{"compound": "orthorhombic magnesium zinc oxide (Mg4ZnO5)", "space_group": "Immm, No. 71", "system": "-1% equibiaxial strain in (010)", "method": "PBEsol", "strain energy [meV atom⁻¹]": 2.100, "average of the two in-plane principal stresses (tension taken as positive) [GPa]": -3.394}
{"compound": "cubic mercury zinc sulfide (HgZn3S4)", "space_group": "P-43m, No. 215", "method": "HSE06", "remark": "without LO-TO splitting", "highest optical phonon frequency at Γ [1/cm]": 317}